With DFT-r2SCAN, we obtain for cubic FeLaNaO6Ta (F-43m, no. 216) (at 9 GPa) a magnetic moment of 0.10 μB per atom.
Calculations on Ge2ZrNbO6 (Pmm2) with DFT-PBEsol yield a density of 5.258 g/cm³, a mean distance to the nearest neighbour of 1.987 Å, a lattice constant a of 3.966 Å, a lattice constant b of 7.977 Å, a lattice constant c of 4.246 Å and a mean distance from the Nb site to its 3 nearest neighbours of 1.948 Å.
With PBE+D3, we obtain for SnSiSe4 (P2) a calculated band gap of 0.89 eV.
Calculations on monoclinic CsH4LiO5S (Cm, no. 8) (+3% biaxial strain in the (001) plane) with r2SCAN+rVV10 yield a calculated smallest direct gap of 5.053 eV.